Calculated properties

Calculations on a Co atom (in C11H10Co2O5; bonded to 4 C and Co, and to O of the surface) of the adsorbed product of the step CCTBA → CO* + C11H10Co2O5* (CCTBA dissociates at its Co-C bond) on clean (-111)-oriented monoclinic HfO₂ surface (surface coverage 0.76 nm⁻²) with r2SCAN+rVV10 (remark: the product may have lower forms) yield a length of the shortest cobalt–carbon bond of 1.71 angstrom, a d_max(Co–C) of 1.94 angstrom, a Co–Co bond length of 2.45 angstrom, a Co(adsorbate)-O(surface) bond distance of 2.01 angstrom and a height above the topmost non-hydrogen atom of the adsorbate-free surface of 1.8 angstrom.